DFT results

Q: What does r²SCAN give for extra H atom at an interstitial site near the amorphous Al₂O₃/amorphous InGa₃Zn₂O₈ interface (distance to interface 2 = 1.3 Å, in a-InGa₃Zn₂O₈, CN(O) = 1 at q = +1, CN(Ga) = 1 and CN(In) = 1 at q = -1) (remark: one site in one model; a metastable level in HSE06; the glass itself may hold the carrier; not converged with the cell's size; its depth differs with its charge; the same calculation in HSE06 missed its lab check)?
A: The defect level (0/-1) above EV of a-InGa₃Zn₂O₈ is 1.13 eV.

Q: What does r²SCAN give for H-decorated O vacancy near the interface of amorphous HfO₂ on amorphous InGa₃Zn₂O₈ (distance from interface 1 into the amorphous InGa₃Zn₂O₈: 1.4 Å) (remark: one site in one model; one charge is only metastable; the passivant doesn't stay bonded at the defect; includes a wider rearrangement of the stack; its depth differs with its charge; the same calculation in HSE06 missed its lab check)?
A: The defect level (+3/+2) above EV of a-InGa₃Zn₂O₈ is 3.16 eV.